Ca2AuO3 (C2/m); OFR2; DOS within ~0.4 eV of EF 0.089 states/eV per atom
GaRhMo3V3 (R3), 1 + 1 superlattice; PET-OMat-S (machine-learned potential); average volume per atom 14.5 A^3/atom
Na2SiO3 (Cmc21); SOGGA; formation energy from the elements -2.36 eV atom⁻¹; vs lab value: formation enthalpy -2.6973 eV/atom (orthorhombic, 298 K)
PtPdSi (P63mc); OFR2 (remark: doubtful: it includes the strain energy of another functional's geometry); formation energy from the elements -0.67 eV atom⁻¹
Fe6SiGe (P-4m2), 2 + 2 superlattice; PBEsol; DOS within ~0.4 eV of EF 0.795 states/eV per atom; spin polarisation in the vicinity of the Fermi level -3.88 %; largest local magnetic moment (spin contribution) 2.189 Bohr magnetons; MAE per atom (> 0 for easy axis) 0.000 meV per atom; MAE density (easy axis if positive) 0.002 MJ/m³; orbital magnetic moment μL of the most magnetic species 0.047 Bohr magnetons
PtMnSe2S2 (P21/m), 2 + 2 superlattice; HSE06; net magnetic moment μ 0.50 Bohr magnetons per atom
Ba2HFI2 (P-4m2), 1 + 1 superlattice; HSE06@PBE; calculated VBM–CBM gap 4.53 eV
NbHfSi2C4 (Pm), 1 + 1 superlattice; rSCAN; DOS within ~0.4 eV of EF 0.270 states/eV per atom
Ni2Ta3 (I4/mmm); LDA; DOS within ~0.4 eV of EF 0.808 states/eV per atom
IrCoTi8 (P21/m), 2 + 2 superlattice; SG4; DOS within ~0.4 eV of EF 1.269 states/eV per atom
GaAlPt2NiTi (Pmm2), 1 + 1 superlattice; PBEsol; DOS within ~0.4 eV of EF 0.669 states/eV per atom
Sn2Ir2Li (Pmmn); HSE06 (remark: doubtful: it includes the strain energy of another functional's geometry); formation energy from the elements -0.37 eV atom⁻¹
Rb2Sn2AsBi (P3m1); PBEsol; strong-absorption onset (α = 10 μm⁻¹) 1.182 eV; reflectance R at λ = 589 nm 41.54 %; optical constant n at 589 nm 3.736; optical extinction coefficient at a wavelength of 589 nm 1.771; optical constant n at 193 nm 0.844; optical extinction coefficient at a wavelength of 193 nm 1.647
Lu6Al2CO (P4/mmm), 2 + 2 superlattice; r2SCAN-L; DOS within ~0.4 eV of EF 0.443 states/eV per atom
BaSiGe (P2/m), 1 + 1 superlattice; r2SCAN; average bond length from Si to its 3 closest atoms 2.505 angstrom; average bond length from Ge to its 3 closest atoms 2.563 angstrom
GaAlSSe2 (Imm2), 1 + 1 superlattice; PBEsol; directionally averaged hole effective mass (harmonic mean) 0.378 m₀; median optical transition energy 5.557 eV
CoRhMo2 (I4/mmm); PET-OMat-S (machine-learned potential); formation energy from the elements -0.06 eV atom⁻¹
IrCoLiSi (P3m1), 3 + 3 superlattice; SevenNet-0 (machine-learned potential); formation energy from the elements -0.53 eV atom⁻¹
Fe2Co2PtNi (P6mm), 1 + 1 superlattice; LDA; formation energy from the elements 0.05 eV atom⁻¹
SnCu4Sc (F-43m); PBEsol; formation energy from the elements -0.24 eV atom⁻¹
SnInBaH (P3m1); r2SCAN; effective mass of electrons 0.05 m₀
ZnCuNiY (R3m); TASK; DOS within ~0.4 eV of EF 0.502 states/eV per atom
SrSbO2Cl (P21/m); HSE06; directionally averaged hole effective mass (harmonic mean) 1.357 m₀
PtCoMgSi2 (Amm2), 2 + 2 superlattice; M11-L; DOS within ~0.4 eV of EF 0.423 states/eV per atom